Computed values

compound, symmetry, case, theory, result
hexagonal Ta2NbN3, P-62c, "(10-10) facet, 13.6 Å slab", PBEsol, average DOS within approximately ±0.2 eV of the Fermi level 0.387 states/eV per atom
Ir3Ge7-type Mo3Sb7, -, "Sn atom occupying a Sb lattice site (SnSb) (7-fold site), 3.57% Sn doping", r2SCAN+rVV10, average DOS within approximately ±0.4 eV of the Fermi level 0.790 states/eV per atom